Computed values

When rhombohedral BiCaO$_3$ [#146] is calculated with GGA-PBEsol, the volume is 14.7 Å³/atom.
When V5Cu [Cmmm] is calculated with rev-vdW-DF2, the volume is 13.0 Å³/atom.